{"formula": "bismuth scandium indium nitride BiSc2InN4", "sg": "P4/mmm", "xc": "PBEsol", "formation energy per atom [eV per atom]": -0.67}
{"formula": "Ge7Si3", "sg": "R3m", "xc": "PBE", "formation energy per atom [eV per atom]": 0.02}
{"formula": "AlBNAs", "sg": "Pmm2", "xc": "r2SCAN", "remark": "doubtful: it includes the strain energy of another functional's geometry", "formation energy per atom [eV per atom]": -0.29}
{"formula": "ordered CdSe0.5Te0.5", "sg": "Pmn21", "xc": "SevenNet-0 (machine-learned potential)", "formation energy per atom [eV per atom]": -0.55}